Simulation summary

According to HSE06 on r2SCAN geometries, an O atom (bonded to 1 In, 2 Ga and 1 Zn; to 1 In, 1 Ga and 1 Zn without the defect; 2.48 Å from the defect) at an O vacancy holding two H (charge 0; as two H on metals; the missing O was bonded to 3 Ga; nearest metals Ga at 1.6 Å, Ga at 2.1 Å, Ga at 2.8 Å, Ga at 2.9 Å and Zn at 3.3 Å) in a-InGaZnO4 (cooling rate 3 K/ps) (remark: such values missed their lab check; a learned potential made the glass; includes a lasting rearrangement of the glass) has a quadrupole coupling C_Q of ¹⁷O of 3.88 MHz.